Computed values

When Cu$_3$S$_2$Se$_2$Ta (space group Cmm2, #35) is calculated with HSEsol (remark: doubtful: it includes the strain energy of another functional's geometry), the Cu$_3$TaSe$_4$–Cu$_3$TaS$_4$ mixing energy (P$\bar{4}$3m endmembers as reference) is -3.115 meV per atom.

When Mo (Im-3m) is measured, the mean surface energy is 1.96 J/m² (solid at melting point). When the (001) surface plane of Mo (slab thickness = 7.8 Å) is calculated with WC (remark: doubtful: it includes the strain energy of another functional's geometry), the surface energy γ is 3.76 J m⁻².

We ran rVV10 on a nanosheet of Br$_2$GeI$_2$Sn (space group P2/m, #10) (N = 2 layers) and found that its mean nearest-neighbor separation is 2.974 Å, its vertical height h between the lowest and highest atoms is 10.59 Å and its average layer-to-layer distance is 6.662 Å.

When the (010) surface plane of arsenopyrite-type FeSSb (slab thickness = 8.8 Å) is calculated with PBE (remark: doubtful), the electron work function is 4.72 eV.

As measured, bulk CdSe (α, P63mc) has a band gap of 1.74 eV (298 K). When the (10$\bar{1}$0) surface plane of wurtzite CdSe (space group P6$_3$mc, #186) (slab thickness = 7.5 Å) is calculated with HSE06, the calculated energy gap is 2.23 eV.

When a (110)-cut slab of MnS$_2$Zn (~7 Å thick ({100} of the parent cubic lattice), outermost Mn replaced by Sn) is calculated with r2SCAN (remark: doubtful), the spin polarization around the Fermi energy is 60.12 %.

When a neutral $\mathrm{As_{i}}$ center in AsGa$_2$N (space group P3m1, #156) (36-atom supercell, elemental reference states) is calculated with r2SCAN (remark: doubtful: it includes the strain energy of another functional's geometry), the formation enthalpy is 1.27 eV.

We ran LDA on AlO$_4$V (space group I$\bar{4}$m2, #119) and found that its volume is 9.8 A^3/atom.

When the (010) surface plane of Pb$_4$S$_3$SnTe$_2$ (space group I4mm, #107) (slab thickness = 6.2 Å) is calculated with optB88-vdW (remark: doubtful: it includes the strain energy of another functional's geometry), the surface energy γ is 0.29 J m⁻².

When the (0001) surface plane of Ru (slab thickness = 10.7 Å) is calculated with PBE, the surface energy γ is 2.65 J m⁻².

When MoO$_8$V$_2$ (space group Cm, #8) is calculated with rVV10 (remark: doubtful), the electron band mass is 1.31 m_e.

When a neutral $\mathrm{V_{O}}$ center (next to 6 Mg) in CdMg$_5$O$_6$ (space group C2/m, #12) (36-atom supercell, elemental reference states) is calculated with PBE, the formation enthalpy is 6.50 eV.